First-principles data

Formula	Symmetry	Theory	Result
Zr₂Ni	No. 62	r2SCAN	average Bader volume per Zr atom 17.0 Å³; average Bader volume per Ni atom 23.1 Å³
Ba3Sr2CaTe6	C2/m	r²SCAN+rVV10	average Bader volume per Ba atom 29.2 Å³; average Bader volume per Sr atom 20.8 Å³; average Bader volume per Ca atom 15.8 Å³; average Bader volume per Te atom 54.1 Å³
RbCaMnCl₅	No. 15	r²SCAN+U+rVV10	average Bader volume per Rb atom 28.8 Å³; average Bader volume per Ca atom 13.1 Å³; average Bader volume per Mn atom 14.3 Å³; average Bader volume per Cl atom 36.2 Å³
SmRu₂	No. 194	r2SCAN	average Bader volume per Sm atom 16.9 Å³; average Bader volume per Ru atom 18.7 Å³
VFeRh₄Zn₂	No. 123	r2SCAN	average Bader volume per V atom 9.2 Å³; average Bader volume per Fe atom 10.2 Å³; average Bader volume per Rh atom 16.5 Å³; average Bader volume per Zn atom 10.5 Å³
WFePt2	Pmmm	r2SCAN	average Bader volume per W atom 13.4 Å³; average Bader volume per Fe atom 10.4 Å³; average Bader volume per Pt atom 17.2 Å³
C36H28Fe3N10S2	P-1	r²SCAN+rVV10	average Bader volume per Fe atom 9.6 Å³; average Bader volume per C atom 10.7 Å³; average Bader volume per N atom 12.5 Å³; average Bader volume per H atom 6.5 Å³; average Bader volume per S atom 32.4 Å³
MgAg6In	Amm2	r2SCAN	average Bader volume per Mg atom 6.4 Å³; average Bader volume per Ag atom 19.8 Å³; average Bader volume per In atom 17.9 Å³
CaSc₄Rh₅	No. 123	r2SCAN	average Bader volume per Ca atom 12.7 Å³; average Bader volume per Sc atom 10.1 Å³; average Bader volume per Rh atom 23.7 Å³
La3Mg2Ga4	C2/m	r2SCAN	average Bader volume per La atom 25.8 Å³; average Bader volume per Mg atom 8.6 Å³; average Bader volume per Ga atom 33.2 Å³
TiNb₂Te₄Se₂	No. 160	r²SCAN+rVV10	average Bader volume per Ti atom 10.5 Å³; average Bader volume per Nb atom 15.7 Å³; average Bader volume per Te atom 32.5 Å³; average Bader volume per Se atom 30.0 Å³
La₃Co₂Si₃	No. 11	r2SCAN	average Bader volume per La atom 23.8 Å³; average Bader volume per Co atom 16.5 Å³; average Bader volume per Si atom 22.2 Å³
BaCo(SeO3)2	C2/c	r²SCAN+U	average Bader volume per Ba atom 25.1 Å³; average Bader volume per Co atom 11.3 Å³; average Bader volume per Se atom 15.4 Å³; average Bader volume per O atom 16.2 Å³
Y₆C₂PSe₃	No. 12	r2SCAN	average Bader volume per Y atom 14.9 Å³; average Bader volume per C atom 22.4 Å³; average Bader volume per P atom 28.9 Å³; average Bader volume per Se atom 30.8 Å³
Sc₃GaAl₃	No. 44	r2SCAN	average Bader volume per Sc atom 13.2 Å³; average Bader volume per Ga atom 26.9 Å³; average Bader volume per Al atom 22.4 Å³
Cu₃SiSe₂S₂	No. 5	r2SCAN	average Bader volume per Cu atom 13.9 Å³; average Bader volume per Si atom 7.8 Å³; average Bader volume per Se atom 27.1 Å³; average Bader volume per S atom 23.8 Å³
NiSc₂B₄O₁₀	No. 14	r²SCAN+U	average Bader volume per Ni atom 8.5 Å³; average Bader volume per Sc atom 8.5 Å³; average Bader volume per B atom 1.2 Å³; average Bader volume per O atom 11.1 Å³
TlYbI3	Cmcm	r²SCAN+rVV10	average Bader volume per Tl atom 32.2 Å³; average Bader volume per Yb atom 17.9 Å³; average Bader volume per I atom 47.4 Å³
Ba₂B₄Se₁₃	No. 14	r2SCAN	average Bader volume per Ba atom 28.6 Å³; average Bader volume per B atom 6.4 Å³; average Bader volume per Se atom 30.7 Å³
V3SiC	Cmcm	r2SCAN	average Bader volume per V atom 9.8 Å³; average Bader volume per Si atom 17.3 Å³; average Bader volume per C atom 10.6 Å³
NbRh2Al3	P4/mmm	r2SCAN	average Bader volume per Nb atom 18.7 Å³; average Bader volume per Rh atom 22.3 Å³; average Bader volume per Al atom 7.6 Å³
Ag₄BeCl₆	No. 9	r²SCAN+rVV10	average Bader volume per Ag atom 19.9 Å³; average Bader volume per Be atom 1.8 Å³; average Bader volume per Cl atom 26.2 Å³
MnFeSn₄	No. 140	r2SCAN	average Bader volume per Mn atom 14.4 Å³; average Bader volume per Fe atom 14.3 Å³; average Bader volume per Sn atom 23.7 Å³
Rh3PtBi4	P2/m	r2SCAN	average Bader volume per Rh atom 19.0 Å³; average Bader volume per Pt atom 22.1 Å³; average Bader volume per Bi atom 23.2 Å³